Computed values

compound; space group; theory; remark; result
monoclinic TlMn2SbCl8; C2/m, no. 12; r2SCAN+U+rVV10; -; "calculated least direct gap 2.65 eV; calculated band gap with spin-orbit coupling 2.54 eV"
monoclinic Hg2OsCl8; C2/m, no. 12; HSE06; -; calculated least direct gap 2.35 eV
monoclinic BaAu2GeSe2S2; C2, no. 5; HSE06; -; "calculated least direct gap 1.39 eV; calculated band gap with spin-orbit coupling 1.35 eV; calculated least direct gap with spin-orbit coupling 1.37 eV"
monoclinic Tl3UBr2Cl6; C2/m, no. 12; HSE06; -; calculated least direct gap 1.52 eV
rhombohedral AuScS2; R-3m, no. 166; HSE06; -; "calculated least direct gap 3.11 eV; calculated band gap with spin-orbit coupling 2.01 eV; calculated least direct gap with spin-orbit coupling 2.97 eV"
triclinic AgFeV2O7; P-1, no. 2; HSE06; -; calculated least direct gap 2.71 eV
CsSrCrF6; Imma; HSE06; -; calculated least direct gap 5.25 eV
monoclinic Tl2HfSb2O6; C2/m, no. 12; HSE06; -; "calculated least direct gap 1.82 eV; calculated band gap with spin-orbit coupling 1.25 eV; calculated least direct gap with spin-orbit coupling 1.73 eV"
trigonal Li2Sr3Mg2Bi4; P-3m1, no. 164; HSE06; -; "calculated least direct gap 1.12 eV; calculated band gap with spin-orbit coupling 0.51 eV; calculated least direct gap with spin-orbit coupling 0.51 eV"
TlMgSbS3; P21/m; HSE06; -; "calculated least direct gap 2.07 eV; calculated band gap with spin-orbit coupling 1.94 eV; calculated least direct gap with spin-orbit coupling 2.00 eV"
monoclinic Sr2GeSb2; P21/c, no. 14; HSE06; -; "calculated least direct gap 1.13 eV; calculated band gap with spin-orbit coupling 0.61 eV; calculated least direct gap with spin-orbit coupling 1.05 eV"
trigonal NaPbCrF6; P-31c, no. 163; HSE06; -; "calculated least direct gap 5.31 eV; calculated band gap with spin-orbit coupling 5.00 eV"
orthorhombic SbSeCl; Pnma, no. 62; HSE06; -; "calculated least direct gap 2.21 eV; calculated band gap with spin-orbit coupling 2.04 eV; calculated least direct gap with spin-orbit coupling 2.09 eV"
triclinic C15H9NO4; P-1, no. 2; HSE06; -; "calculated least direct gap 2.37 eV; calculated band gap with spin-orbit coupling 2.32 eV"
monoclinic Sc2IBr2; C2/m, no. 12; r2SCAN+rVV10; -; "calculated least direct gap 0.86 eV; calculated band gap with spin-orbit coupling 0.55 eV"
monoclinic Mn2ZrF8; C2/m, no. 12; HSE06; -; calculated least direct gap 5.64 eV
monoclinic C3H5N9O4; P21/m, no. 11; HSE06; -; "calculated least direct gap 2.60 eV; calculated band gap with spin-orbit coupling 2.58 eV"
rhombohedral TlHoSe2; R-3m, no. 166; HSE06; 4f levels left out; "calculated least direct gap 2.54 eV; calculated band gap with spin-orbit coupling 1.56 eV; calculated least direct gap with spin-orbit coupling 2.38 eV"
trigonal InGaThCl6; P-31c, no. 163; HSE06; -; "calculated least direct gap 4.42 eV; calculated band gap with spin-orbit coupling 4.20 eV; calculated least direct gap with spin-orbit coupling 4.35 eV"
SrPuO4; C2/m; HSE06; -; calculated least direct gap 1.76 eV
monoclinic ThV2O6; C2/m, no. 12; HSE06; -; "calculated least direct gap 2.77 eV; calculated band gap with spin-orbit coupling 2.66 eV"
trigonal ZnMnS2; P3m1, no. 156; HSE06; -; calculated least direct gap 3.32 eV
Ba4GaTaO8; Cmmm; GW (G0W0@r2SCAN); -; "calculated least direct gap 5.28 eV; quasiparticle weight at valence top 0.76; quasiparticle weight at conduction bottom 0.85; calculated band gap with spin-orbit coupling 5.26 eV; calculated least direct gap with spin-orbit coupling 5.26 eV"
monoclinic Ca4O3F2; C2/m, no. 12; HSE06; -; "calculated least direct gap 5.64 eV; calculated band gap with spin-orbit coupling 5.64 eV"